Computed values

The (103) surface of Mn2FeAl3 [P4/mmm] was studied in PET-MAD, on structures that it relaxed and DFT didn't (remark: on (103), N next to Al, H to Al and Fe), where its activation energy for dissociative chemisorption of NH3(g) (ML potential energies and geometries) equals 0.49 eV, its ΔE‡(NH3* dissociation, MLIP//MLIP) equals 1.04 eV and its ETS for NH3 dissociation (relaxed and evaluated with an ML potential) equals 0.494 eV.
Within PET-MAD, on structures that it relaxed and DFT didn't, the (100) surface of Mo6Fe3NiN2 [P21] (remark: on (100), with the saddle 0.88 eV below the gas) is found to have an activation energy for dissociative chemisorption of NH3(g) (ML potential energies and geometries) of 0.00 eV.